Relaxed structures from a DFT study of Ge (P63/mmc); hexagonal-diamond structure, in tension along [10-10]

They can include metastable forms, forms that only their symmetry keeps from distorting, and reference structures, such as a clean host or a free molecule. Many lattices were held, and may come from another functional.

The crystal (Ge), relaxed in r2SCAN with its tensile strain held at 1% and its other strains free:
{"group": "Cmcm", "cell": {"a": 3.991, "b": 6.997, "c": 6.603}, "sites": [["Ge", "8f", 0, 0.1661, 0.0627]]}

The crystal (Ge), relaxed in r2SCAN with its tensile strain held at 2.5% and its other strains free:
{"group": "Cmcm", "cell": {"a": 3.979, "b": 7.101, "c": 6.593}, "sites": [["Ge", "8f", 0, 0.1653, 0.0622]]}

The crystal (Ge), relaxed in r2SCAN with its tensile strain held at 5% and its other strains free:
{"group": "Cmcm", "cell": {"a": 3.961, "b": 7.275, "c": 6.578}, "sites": [["Ge", "8f", 0, 0.3358, 0.5615]]}

The crystal (Ge), relaxed in r2SCAN with its tensile strain held at 7.5% and its other strains free:
{"group": "Cmcm", "cell": {"a": 3.946, "b": 7.448, "c": 6.561}, "sites": [["Ge", "8f", 0, 0.3366, 0.5608]]}

The crystal (Ge), relaxed in r2SCAN with its tensile strain held at 10% and its other strains free:
{"group": "Cmcm", "cell": {"a": 3.933, "b": 7.621, "c": 6.54}, "sites": [["Ge", "8f", 0, 0.1628, 0.06]]}

The crystal (Ge), relaxed in r2SCAN with its tensile strain held at 12.5% and its other strains free:
{"group": "Cmcm", "cell": {"a": 3.921, "b": 7.794, "c": 6.514}, "sites": [["Ge", "8f", 0, 0.3375, 0.5592]]}

The crystal (Ge), relaxed in r2SCAN with its tensile strain held at 15% and its other strains free:
{"group": "Cmcm", "cell": {"a": 3.906, "b": 7.967, "c": 6.496}, "sites": [["Ge", "8f", 0, 0.3378, 0.5582]]}

The crystal (Ge), relaxed in r2SCAN with its tensile strain held at 17.5% and its other strains free:
{"group": "Cmcm", "cell": {"a": 3.885, "b": 8.141, "c": 6.465}, "sites": [["Ge", "8f", 0, 0.1619, 0.0574]]}

The crystal (Ge), relaxed in r2SCAN with its tensile strain held at 20% and its other strains free:
{"group": "Cmcm", "cell": {"a": 3.857, "b": 8.314, "c": 6.433}, "sites": [["Ge", "8f", 0, 0.3383, 0.5566]]}

The crystal (Ge), relaxed in r2SCAN with its tensile strain held at 25% and its other strains free:
{"group": "Cmcm", "cell": {"a": 3.782, "b": 8.66, "c": 6.356}, "sites": [["Ge", "8f", 0, 0.3392, 0.5547]]}

The crystal (Ge), relaxed in r2SCAN with its tensile strain held at 22.5% and its other strains free:
{"group": "Cmcm", "cell": {"a": 3.823, "b": 8.487, "c": 6.398}, "sites": [["Ge", "8f", 0, 0.1612, 0.0556]]}

The crystal (Ge), relaxed in PBEsol with its tensile strain held at 1% and its other strains free:
{"group": "Cmcm", "cell": {"a": 3.987, "b": 6.992, "c": 6.587}, "sites": [["Ge", "8f", 0, 0.334, 0.5625]]}

The crystal (Ge), relaxed in PBEsol with its tensile strain held at 2.5% and its other strains free:
{"group": "Cmcm", "cell": {"a": 3.973, "b": 7.095, "c": 6.576}, "sites": [["Ge", "8f", 0, 0.3349, 0.562]]}

The crystal (Ge), relaxed in PBEsol with its tensile strain held at 5% and its other strains free:
{"group": "Cmcm", "cell": {"a": 3.953, "b": 7.268, "c": 6.557}, "sites": [["Ge", "8f", 0, 0.336, 0.5612]]}

The crystal (Ge), relaxed in PBEsol with its tensile strain held at 7.5% and its other strains free:
{"group": "Cmcm", "cell": {"a": 3.937, "b": 7.442, "c": 6.537}, "sites": [["Ge", "8f", 0, 0.337, 0.5604]]}

The crystal (Ge), relaxed in PBEsol with its tensile strain held at 10% and its other strains free:
{"group": "Cmcm", "cell": {"a": 3.918, "b": 7.615, "c": 6.506}, "sites": [["Ge", "8f", 0, 0.3378, 0.5594]]}

The crystal (Ge), relaxed in PBEsol with its tensile strain held at 12.5% and its other strains free:
{"group": "Cmcm", "cell": {"a": 3.899, "b": 7.788, "c": 6.472}, "sites": [["Ge", "8f", 0, 0.3387, 0.5582]]}

The crystal (Ge), relaxed in PBEsol with its tensile strain held at 15% and its other strains free:
{"group": "Cmcm", "cell": {"a": 3.873, "b": 7.961, "c": 6.434}, "sites": [["Ge", "8f", 0, 0.3395, 0.5571]]}

The crystal (Ge), relaxed in PBEsol with its tensile strain held at 20% and its other strains free:
{"group": "Cmcm", "cell": {"a": 3.784, "b": 8.307, "c": 6.342}, "sites": [["Ge", "8f", 0, 0.3418, 0.5548]]}

The crystal (Ge), relaxed in PBEsol with its tensile strain held at 22.5% and its other strains free:
{"group": "Cmcm", "cell": {"a": 3.694, "b": 8.48, "c": 6.253}, "sites": [["Ge", "8f", 0, 0.345, 0.5521]]}

The crystal (Ge), relaxed in PBEsol with its tensile strain held at 17.5% and its other strains free:
{"group": "Cmcm", "cell": {"a": 3.833, "b": 8.134, "c": 6.393}, "sites": [["Ge", "8f", 0, 0.3406, 0.556]]}

The crystal (Ge), relaxed in PBEsol with its tensile strain held at 21.25% and its other strains free:
{"group": "Cmcm", "cell": {"a": 3.747, "b": 8.393, "c": 6.303}, "sites": [["Ge", "8f", 0, 0.3431, 0.5536]]}

The crystal (Ge), relaxed in PBEsol with its tensile strain held at 20.62% and its other strains free:
{"group": "Cmcm", "cell": {"a": 3.768, "b": 8.35, "c": 6.325}, "sites": [["Ge", "8f", 0, 0.3424, 0.5542]]}

The crystal (Ge), relaxed in PBEsol with its tensile strain held at 18.75% and its other strains free:
{"group": "Cmcm", "cell": {"a": 3.813, "b": 8.22, "c": 6.37}, "sites": [["Ge", "8f", 0, 0.3411, 0.5553]]}

The crystal (Ge), relaxed in RPBE with its tensile strain held at 1% and its other strains free:
{"group": "Cmcm", "cell": {"a": 4.089, "b": 7.169, "c": 6.749}, "sites": [["Ge", "8f", 0, 0.1661, 0.0624]]}

The crystal (Ge), relaxed in RPBE with its tensile strain held at 2.5% and its other strains free:
{"group": "Cmcm", "cell": {"a": 4.077, "b": 7.275, "c": 6.74}, "sites": [["Ge", "8f", 0, 0.1653, 0.062]]}

The crystal (Ge), relaxed in RPBE with its tensile strain held at 5% and its other strains free:
{"group": "Cmcm", "cell": {"a": 4.061, "b": 7.453, "c": 6.728}, "sites": [["Ge", "8f", 0, 0.1643, 0.0613]]}

The crystal (Ge), relaxed in RPBE with its tensile strain held at 7.5% and its other strains free:
{"group": "Cmcm", "cell": {"a": 4.047, "b": 7.63, "c": 6.711}, "sites": [["Ge", "8f", 0, 0.1637, 0.0606]]}

The crystal (Ge), relaxed in RPBE with its tensile strain held at 10% and its other strains free:
{"group": "Cmcm", "cell": {"a": 4.036, "b": 7.807, "c": 6.69}, "sites": [["Ge", "8f", 0, 0.1631, 0.0598]]}

The crystal (Ge), relaxed in RPBE with its tensile strain held at 12.5% and its other strains free:
{"group": "Cmcm", "cell": {"a": 4.022, "b": 7.985, "c": 6.659}, "sites": [["Ge", "8f", 0, 0.1625, 0.0587]]}

The crystal (Ge), relaxed in RPBE with its tensile strain held at 15% and its other strains free:
{"group": "Cmcm", "cell": {"a": 4.007, "b": 8.162, "c": 6.631}, "sites": [["Ge", "8f", 0, 0.1623, 0.0577]]}

The crystal (Ge), relaxed in RPBE with its tensile strain held at 17.5% and its other strains free:
{"group": "Cmcm", "cell": {"a": 3.984, "b": 8.34, "c": 6.609}, "sites": [["Ge", "8f", 0, 0.1624, 0.057]]}

The crystal (Ge), relaxed in RPBE with its tensile strain held at 22.5% and its other strains free:
{"group": "Cmcm", "cell": {"a": 3.917, "b": 8.695, "c": 6.552}, "sites": [["Ge", "8f", 0, 0.1619, 0.0558]]}

The crystal (Ge), relaxed in RPBE with its tensile strain held at 25% and its other strains free:
{"group": "Cmcm", "cell": {"a": 3.861, "b": 8.872, "c": 6.484}, "sites": [["Ge", "8f", 0, 0.1603, 0.0537]]}

The crystal (Ge), relaxed in RPBE with its tensile strain held at 20% and its other strains free:
{"group": "Cmcm", "cell": {"a": 3.954, "b": 8.517, "c": 6.583}, "sites": [["Ge", "8f", 0, 0.1621, 0.0563]]}
